DFT results

r2SCAN gives the (101) surface of TaNb2Mo3 (space group P4/mmm) (6.1 Å film) a specific surface energy of 3.2 J/m².

PET-OMAD-S (machine-learned potential) predicts that tetragonal PtCu₄(001) surface (space group I4/m) (7.4 Å thick film) has a specific surface energy of 1.9 J/m².

r2SCAN+rVV10 predicts that hexagonal Hf₃Ir₂RhAl₃(10-10) surface (space group P-62m) (18.6 Å thick film) has a specific surface energy of 2.6 J/m².

HSE12s predicts that the (100) surface of Ti2Si (space group I4/mcm) (6.1 Å film) (remark: doubtful: it includes the strain energy of another functional's geometry) has a specific surface energy of 3.0 J/m².

HSE06 gives monoclinic Rb₂ZrCl₂I₄(001) surface (space group C2/m) (6.4 Å thick film) a specific surface energy of 0.0 J/m².

r2SCAN+SOC gives cubic Ti₃Ga(111) surface (space group Pm-3m) (11.5 Å thick film) a specific surface energy of 2.0 J/m².

HSE06 gives tetragonal Ti₂Ru₃Ni₂Al₃(110) surface (space group P4mm) (4.3 Å thick film) (remark: doubtful: it includes the strain energy of another functional's geometry) a specific surface energy of 2.4 J/m².

r2SCAN+SOC predicts that trigonal TaMoSi₂C₄(11-20) surface (space group P3m1) (6.3 Å thick film) (remark: doubtful: it includes the strain energy of another functional's geometry) has a specific surface energy of 2.2 J/m².

HSE06 gives monoclinic lithium platinate(010) surface (space group C2/m) (9.0 Å thick film) (remark: doubtful: it includes the strain energy of another functional's geometry) a specific surface energy of 3.3 J/m².

r2SCAN predicts that the (010) surface of Mg2CdZnS4 (space group Cm) (4.0 Å film) has a specific surface energy of 0.5 J/m².

r2SCAN+D4 predicts that orthorhombic zinc monoxide(001) surface (space group Pbca) (8.4 Å thick film) has a specific surface energy of 1.4 J/m².

optB88-vdW predicts that cubic TiPdZn₂(110) surface (space group F-43m) (10.8 Å thick film) (remark: doubtful: it includes the strain energy of another functional's geometry) has a specific surface energy of 1.6 J/m².

r2SCAN gives tetragonal Cs₂PdHgCl₆(100) surface (space group I4/mmm) (11.1 Å thick film) a specific surface energy of 0.2 J/m².

r2SCAN+rVV10 gives monoclinic TaNi₆Cu₅(001) surface (space group P2/m) (6.1 Å thick film) a specific surface energy of 2.1 J/m².

r2SCAN+D4 gives tetragonal CdHg₂Zn₂Se₅(100) surface (space group I-4m2) (4.2 Å thick film) a specific surface energy of 0.3 J/m².

HSE06 gives trigonal KLiPdCl₆(11-20) surface (space group P312) (6.3 Å thick film) a specific surface energy of 0.1 J/m².

PET-OMAD-S (machine-learned potential) gives the (100) surface of Pt5Cu2Ga (space group Pbam) (10.7 Å film) a specific surface energy of 2.0 J/m².

r2SCAN+D3(BJ)-ATM predicts that the (110) surface of Sc4ZrZn (space group P4/mmm) (6.8 Å film) has a specific surface energy of 1.5 J/m².

HISS predicts that monoclinic Bi₂SO₆(001) surface (space group C2/c) (11.7 Å thick film) (remark: doubtful: it includes the strain energy of another functional's geometry) has a specific surface energy of 0.3 J/m².

r2SCAN predicts that orthorhombic Al₂AsSb(110) surface (space group Amm2) (7.7 Å thick film) (remark: doubtful: it includes the strain energy of another functional's geometry) has a specific surface energy of 0.1 J/m².

PET-MAD-S 1.6 (machine-learned potential) predicts that monoclinic Zr₂VN₂(110) surface (space group C2/m) (4.1 Å thick film) has a specific surface energy of 2.5 J/m².

HISS predicts that the (010) surface of Sc3As2 (space group Pnma) (3.9 Å film) (remark: doubtful: it includes the strain energy of another functional's geometry) has a specific surface energy of 1.5 J/m².

r2SCAN predicts that orthorhombic CdZnTe₂(110) surface (space group Pmc2₁) (11.5 Å thick film) has a specific surface energy of 0.2 J/m².

HSE06 predicts that tetragonal CaRhSb₂(100) surface (space group P4/nmm) (10.8 Å thick film) (remark: doubtful: it includes the strain energy of another functional's geometry) has a specific surface energy of 0.7 J/m².

PET-MAD-S 1.6 (machine-learned potential) gives the (010) surface of V5Ir (space group Cmmm) (18.7 Å film) a specific surface energy of 3.3 J/m².

PET-OMat-S (machine-learned potential) predicts that orthorhombic LaCrSe₃(010) surface (space group Pnma) (3.9 Å thick film) has a specific surface energy of 0.4 J/m².

PET-OMat-S (machine-learned potential) predicts that tetragonal MgZn₄Se₅(100) surface (space group I-4) (4.5 Å thick film) has a specific surface energy of 0.5 J/m².

r2SCAN gives the (10-10) surface of Ti3ZnN (space group P63/mmc) (4.9 Å film) a specific surface energy of 2.1 J/m².

r2SCAN predicts that trigonal In₂Al₂PAs₃(11-20) surface (space group P3m1) (8.2 Å thick film) has a specific surface energy of 0.6 J/m².

optPBE-vdW gives CrB-type YGe(100) surface (8.5 Å thick film) (remark: doubtful: it includes the strain energy of another functional's geometry) a specific surface energy of 1.6 J/m².

HSE06 gives monoclinic SrBiBS₄(001) surface (space group C2/m) (14.6 Å thick film) (remark: doubtful: it includes the strain energy of another functional's geometry) a specific surface energy of 0.0 J/m².

HSE06 predicts that the (101) surface of Ag6Al (space group I4/mmm) (8.7 Å film) (remark: doubtful: it includes the strain energy of another functional's geometry) has a specific surface energy of 0.9 J/m².